{"compound": "diamond (Fd-3m) with Sn_C defects at a concentration of 5.5×10²¹ cm⁻³ (site fraction 3.12%)", "system": "periodic neutral impurities, r2SCAN lattice of the undoped host, spin-orbit coupling neglected", "method": "TASK on r²SCAN geometries", "remark": "not checked against measurements", "shift of the valence band edge on doping (aligned at the host's cores) [eV]": 0.795, "spectral weight kept by the valence band edge [%]": 64, "share of the valence band edge on Sn [%]": 16, "shift of the conduction band edge on doping (aligned at the host's cores) [eV]": 0.035, "spectral weight kept by the conduction band edge [%]": 81, "share of the conduction band edge on Sn [%]": 6.8}
{"compound": "Al-site-doped AlSb (F-43m) with 5.4×10²⁰ Be atoms per cm³ (3.12% of that sublattice)", "system": "periodically repeated neutral impurity, at the pure host's r2SCAN+rVV10 lattice constants, SOC not included", "method": "HSE06 on r²SCAN geometries", "remark": "not checked against measurements", "shift of the valence band edge on doping (aligned at the host's cores) [eV]": 0.089, "spectral weight kept by the valence band edge [%]": 99, "share of the valence band edge on Be [%]": 0.6, "shift of the conduction band edge on doping (aligned at the host's cores) [eV]": 0.054, "spectral weight kept by the conduction band edge [%]": 100, "share of the conduction band edge on Be [%]": 0.6}
{"compound": "titanium-doped rutile GeO2 (P42/mnm), 2.08% Ge-site substitution, 7.5×10²⁰ cm⁻³", "system": "periodic neutral impurities, r2SCAN lattice of the undoped host, spin-orbit coupling neglected", "method": "TASK on r²SCAN geometries", "remark": "not checked against measurements", "shift of the valence band edge on doping (aligned at the host's cores) [eV]": -0.003, "spectral weight kept by the valence band edge [%]": 100, "share of the valence band edge on Ti [%]": 0.0, "shift of the conduction band edge on doping (aligned at the host's cores) [eV]": 0.092, "spectral weight kept by the conduction band edge [%]": 97, "share of the conduction band edge on Ti [%]": 0.3}
{"compound": "O-doped 2H-WSe2 (P63/mmc, 6.25% of Se sites substituted, 2.0×10²¹ cm⁻³)", "system": "layered bulk crystal, periodic neutral dopants, pristine r2SCAN+rVV10 cell, no SOC", "method": "r²SCAN on r²SCAN+rVV10 geometries", "remark": "not checked against measurements", "shift of the valence band edge on doping (aligned at the host's cores) [eV]": 0.176, "spectral weight kept by the valence band edge [%]": 85, "share of the valence band edge on O [%]": 7.8, "shift of the conduction band edge on doping (aligned at the host's cores) [eV]": 0.137, "spectral weight kept by the conduction band edge [%]": 83, "share of the conduction band edge on O [%]": 1.2}
{"compound": "wurtzite-phase CdS (P6_3mc) with an Cl concentration of 2.8×10²⁰ cm⁻³ (1.39% of the S sites)", "system": "periodically repeated neutral impurity, at the pure host's r2SCAN+rVV10 lattice constants, SOC not included", "method": "LAK on r²SCAN geometries", "remark": "not checked against measurements", "shift of the valence band edge on doping (aligned at the host's cores) [eV]": -0.021, "spectral weight kept by the valence band edge [%]": 98, "share of the valence band edge on Cl [%]": 0.1, "shift of the conduction band edge on doping (aligned at the host's cores) [eV]": -0.038, "spectral weight kept by the conduction band edge [%]": 99, "share of the conduction band edge on Cl [%]": 0.6}
{"compound": "H-substituted In2O3 (Ia-3, 1.04% of O atoms replaced, dopant density 4.8×10²⁰ cm⁻³)", "system": "periodic neutral impurities, r2SCAN lattice of the undoped host, spin-orbit coupling neglected", "method": "TASK on r²SCAN geometries", "remark": "not checked against measurements", "shift of the valence band edge on doping (aligned at the host's cores) [eV]": -0.011, "spectral weight kept by the valence band edge [%]": 97, "share of the valence band edge on H [%]": 0.0, "shift of the conduction band edge on doping (aligned at the host's cores) [eV]": 0.062, "spectral weight kept by the conduction band edge [%]": 97, "share of the conduction band edge on H [%]": 1.0}
{"compound": "phosphorus-doped 2H-WSe2 (P63/mmc) at a doping level of 6.7×10²⁰ atoms/cm³ (2.08% Se-site substitution)", "system": "layered bulk crystal, periodic neutral dopants, pristine r2SCAN+rVV10 cell, no SOC", "method": "HSE06 on r²SCAN+rVV10 geometries", "remark": "not checked against measurements", "shift of the valence band edge on doping (aligned at the host's cores) [eV]": 0.175, "spectral weight kept by the valence band edge [%]": 88, "share of the valence band edge on P [%]": 5.8, "shift of the conduction band edge on doping (aligned at the host's cores) [eV]": 0.038, "spectral weight kept by the conduction band edge [%]": 99, "share of the conduction band edge on P [%]": 0.2}
{"compound": "P-4m2 phase of InAlP2 with cadmium substituted for 6.25% of its aluminum atoms (6.8×10²⁰ dopants per cm³)", "system": "long-range-ordered alloy, regularly spaced neutral dopants, constrained to the pristine r2SCAN cell, no SO coupling", "method": "LAK on r²SCAN geometries", "remark": "not checked against measurements", "shift of the valence band edge on doping (aligned at the host's cores) [eV]": 0.078, "spectral weight kept by the valence band edge [%]": 93, "share of the valence band edge on Cd [%]": 2.1, "shift of the conduction band edge on doping (aligned at the host's cores) [eV]": 0.059, "spectral weight kept by the conduction band edge [%]": 97, "share of the conduction band edge on Cd [%]": 1.0}
{"compound": "BAs (F-43m) with Si on 3.12% of the As sites (1.1×10²¹ cm⁻³)", "system": "periodic array of neutral dopants, at the undoped r2SCAN lattice, no spin-orbit coupling", "method": "TASK on r²SCAN geometries", "remark": "not checked against measurements", "shift of the valence band edge on doping (aligned at the host's cores) [eV]": 0.121, "spectral weight kept by the valence band edge [%]": 98, "share of the valence band edge on Si [%]": 2.5, "shift of the conduction band edge on doping (aligned at the host's cores) [eV]": 0.065, "spectral weight kept by the conduction band edge [%]": 99, "share of the conduction band edge on Si [%]": 1.0}
{"compound": "cubic SrTiO3 (Pm-3m) with H at 1.23% of the O positions and a dopant density of 6.2 × 10²⁰ /cm³", "system": "periodic neutral impurities, r2SCAN lattice of the undoped host, spin-orbit coupling neglected", "method": "LAK on r²SCAN geometries", "remark": "not checked against measurements", "shift of the valence band edge on doping (aligned at the host's cores) [eV]": -0.046, "spectral weight kept by the valence band edge [%]": 96, "share of the valence band edge on H [%]": 0.0, "shift of the conduction band edge on doping (aligned at the host's cores) [eV]": 0.047, "spectral weight kept by the conduction band edge [%]": 99, "share of the conduction band edge on H [%]": 0.0}
{"compound": "cubic ZnS (F-43m) with I at 3.12% of the S positions and a dopant density of 8.0 × 10²⁰ /cm³", "system": "periodic neutral impurities, r2SCAN lattice of the undoped host, spin-orbit coupling neglected", "method": "DFT (r2SCAN)", "remark": "not checked against measurements", "shift of the valence band edge on doping (aligned at the host's cores) [eV]": -0.026, "spectral weight kept by the valence band edge [%]": 98, "share of the valence band edge on I [%]": 2.2, "shift of the conduction band edge on doping (aligned at the host's cores) [eV]": -0.038, "spectral weight kept by the conduction band edge [%]": 95, "share of the conduction band edge on I [%]": 0.6}
{"compound": "Al_Ga-substituted α-Ga2O3 (R-3c) at an Al fraction of 1.56% on the Ga site, 6.5×10²⁰ cm⁻³", "system": "periodic neutral impurities, r2SCAN lattice of the undoped host, spin-orbit coupling neglected", "method": "LAK on r²SCAN geometries", "remark": "not checked against measurements", "shift of the valence band edge on doping (aligned at the host's cores) [eV]": 0.005, "spectral weight kept by the valence band edge [%]": 99, "share of the valence band edge on Al [%]": 0.0, "shift of the conduction band edge on doping (aligned at the host's cores) [eV]": 0.018, "spectral weight kept by the conduction band edge [%]": 100, "share of the conduction band edge on Al [%]": 0.3}
{"compound": "Te-site-doped CdTe (F-43m) with 9.0×10²⁰ Cl atoms per cm³ (6.25% of that sublattice)", "system": "periodically repeated neutral impurity, at the pure host's r2SCAN+rVV10 lattice constants, SOC not included", "method": "HSE06 on r²SCAN geometries", "remark": "not checked against measurements", "shift of the valence band edge on doping (aligned at the host's cores) [eV]": -0.123, "spectral weight kept by the valence band edge [%]": 91, "share of the valence band edge on Cl [%]": 0.7, "shift of the conduction band edge on doping (aligned at the host's cores) [eV]": -0.304, "spectral weight kept by the conduction band edge [%]": 93, "share of the conduction band edge on Cl [%]": 2.3}
{"compound": "R3m phase of InGaZnO4 with silicon impurities occupying 4% of the gallium lattice sites (4.9×10²⁰ per cm³)", "system": "gallium and zinc occupying different crystal layers, neutral dopant superlattice, r2SCAN cell parameters of the undoped host, SOC excluded", "method": "DFT (r2SCAN)", "remark": "not checked against measurements", "shift of the valence band edge on doping (aligned at the host's cores) [eV]": -0.019, "spectral weight kept by the valence band edge [%]": 96, "share of the valence band edge on Si [%]": 0.0, "shift of the conduction band edge on doping (aligned at the host's cores) [eV]": -0.028, "spectral weight kept by the conduction band edge [%]": 100, "share of the conduction band edge on Si [%]": 0.5}
{"compound": "InAs (F-43m) with Pb on 6.25% of the In sites (1.1×10²¹ cm⁻³)", "system": "periodic array of neutral dopants, at the undoped r2SCAN+rVV10 lattice, no spin-orbit coupling", "method": "LAK on r²SCAN geometries", "remark": "not checked against measurements; its carriers are neither clearly free nor bound", "shift of the valence band edge on doping (aligned at the host's cores) [eV]": -0.014, "spectral weight kept by the valence band edge [%]": 99, "share of the valence band edge on Pb [%]": 1.5, "spin splitting of the valence band edge (minority minus majority) [eV]": 0.037}
{"compound": "Bi-substituted In2O3 (Ia-3, 3.12% of In atoms replaced, dopant density 9.5×10²⁰ cm⁻³)", "system": "neutral dopant in a periodic supercell, site coordinated by 6 O, undoped r2SCAN lattice parameters, site symmetry -3, without SOC", "method": "TASK on r²SCAN geometries", "remark": "not checked against measurements; another form is close in energy, and other methods may prefer it", "shift of the valence band edge on doping (aligned at the host's cores) [eV]": -0.025, "spectral weight kept by the valence band edge [%]": 98, "share of the valence band edge on Bi [%]": 0.2}
{"compound": "hexagonal GaN (P63mc) with Al substituting for 6.25% of the Ga atoms (2.7×10²¹ cm⁻³)", "system": "periodic neutral impurities, r2SCAN lattice of the undoped host, spin-orbit coupling neglected", "method": "LAK on r²SCAN geometries", "remark": "not checked against measurements", "shift of the valence band edge on doping (aligned at the host's cores) [eV]": -0.041, "spectral weight kept by the valence band edge [%]": 97, "share of the valence band edge on Al [%]": 0.4, "shift of the conduction band edge on doping (aligned at the host's cores) [eV]": 0.056, "spectral weight kept by the conduction band edge [%]": 100, "share of the conduction band edge on Al [%]": 1.1}
{"compound": "InAlP2 (P-4m2) with 3.12% of the P sites occupied by S (6.8×10²⁰ cm⁻³)", "system": "long-range-ordered alloy, regularly spaced neutral dopants, constrained to the pristine r2SCAN cell, no SO coupling", "method": "DFT (r2SCAN)", "remark": "not checked against measurements", "shift of the valence band edge on doping (aligned at the host's cores) [eV]": -0.059, "spectral weight kept by the valence band edge [%]": 98, "share of the valence band edge on S [%]": 1.1, "shift of the conduction band edge on doping (aligned at the host's cores) [eV]": -0.049, "spectral weight kept by the conduction band edge [%]": 93, "share of the conduction band edge on S [%]": 2.7}